Task: estimate the r2SCAN result for RhTiSi (P-62m).
Answer: mean interband ε2 from 800 to 2500 nm 33

Task: estimate the r2SCAN result for RhCoGe2 (Pmc21).
Answer: largest spin moment within a sphere 0.96 μB and best other order less best altermagnet -5.4 meV per magnetic atom

Task: estimate the HSE06 result for MnCd2Br6 (P-31m).
Answer: sizes of the largest moments within atomic spheres (Mn) 4.57 μB

Q: What does r2SCAN shifted to the HSE06 gap give for Rb3NpO4(OH)2·3H2O (C2/c)?
A: The onset of direct absorption at 1 per μm is 4.66 eV, the calculated onset above band gap is 0.83 eV, the onset of direct absorption at 10 per μm is 4.85 eV, the direct absorption at 589 nm is 0.00 per μm and the efficiency of an ideal solar cell 0.5 μm thick by direct absorption is 0.0 %.

Task: estimate the r2SCAN result for SnInPd4Mn2 (R-3m).
Answer: nearest neighbours (Mn–Pd) 2.75 Å, nearest neighbours (Pd–Sn) 2.75 Å and nearest neighbours (Pd–In) 2.77 Å

Q: What does r2SCAN give for Ba7HfB6O18 (R-3)?
A: The field gradient Vzz (Hf) is 6.30 ×10²¹ V/m², the field gradient's asymmetry (Hf) is 0.00, the quadrupole coupling size (Hf) is 514 MHz, the highest NQR line (Hf) is 110 MHz, the field gradient Vzz (B) is 2.58 ×10²¹ V/m² and the field gradient's asymmetry (B) is 0.37.

Q: What does r2SCAN give for ScY2CaAs4 (P2/m)?
A: The mean interband ε2 from 800 to 2500 nm is 14.

Task: estimate the r2SCAN result for Sc2SnSe4 (Cmcm).
Answer: mean Bader basin volume (Sc) 10.9 Å³, mean Bader basin volume (Sn) 23.4 Å³ and mean Bader basin volume (Se) 31.5 Å³